First-principles data

formula, space group, theory, D(E) averaged from about 0.4 eV below to about 0.4 eV above E_F [states/eV per atom]
AuY₂Zn₅, "P2₁/m, #11", BLYP, 0.549